Simulation summary

## Ba2SrCl6 (space group P-62m)
r²SCAN+D3(BJ) results
calculated E_g^dir: 4.889 eV

## Hf6NbCr2In3 (space group Cmmm)
MACE-MPA-0 (machine-learned potential) results
bulk modulus: 116 GPa

## As2Ga2AlSb5 (space group R3m)
HISS+SOC results
calculated band-gap energy: 0.00 eV

## NbTi3 (space group I4/mmm)
LDA results
calculated band-gap energy: 0.00 eV
expt.: NbTi3 (phase not stated): band gap = 0 eV (a metal, no gap)